dicesium sulfide (space group Pnma) by r²SCAN+rVV10 shifted to the HSE06 gap → real part of the refractive index for E ∥ a at 589 nm 2.06, real part of the refractive index for E ∥ b at 589 nm 2.05, index of refraction for c-polarized light (589 nm) 2.10
lithium nickel tungsten oxide (Li4NiWO6) (space group C2) by r²SCAN+U shifted to the HSE06 gap → 589 nm index of refraction with vibration direction nearly normal to (001) 2.04, real part of the refractive index for E ∥ b at 589 nm 2.11, refractive index at 589 nm in a direction 7° from the a axis 2.14
Ac2H4Se (space group R-3m) by r²SCAN shifted to the HSE06 gap → refractive index perpendicular to the c axis at 589 nm 2.47, index of refraction for c-polarized light (589 nm) 2.45
alpha-trilithium antimonide by r²SCAN shifted to the HSE06 gap → refractive index perpendicular to the c axis at 589 nm 3.17, index of refraction for c-polarized light (589 nm) 3.18
C10H12Se4 (space group P21/c) by r²SCAN+rVV10 shifted to the HSE06 gap → refractive index at 589 nm in a direction 32° from the a axis 1.77, real part of the refractive index for E ∥ b at 589 nm 2.05, n(589 nm) at 37° from c 2.18
K4BaV2S8 (space group Ibam) by r²SCAN+rVV10 shifted to the HSE06 gap → real part of the refractive index for E ∥ a at 589 nm 2.48, real part of the refractive index for E ∥ b at 589 nm 2.56, index of refraction for c-polarized light (589 nm) 2.51
Pb3Se2Br2 (space group C2/m) by r²SCAN shifted to the HSE06 gap + SOC → n(589 nm) at 21° from c 3.24, refractive index at 589 nm in a direction 13° from the a axis 4.08, real part of the refractive index for E ∥ b at 589 nm 4.22
barium bismuth aluminum oxide (Ba6Bi2Al12O27) (space group R3) by r²SCAN shifted to the HSE06 gap → refractive index perpendicular to the c axis at 589 nm 1.78, index of refraction for c-polarized light (589 nm) 1.80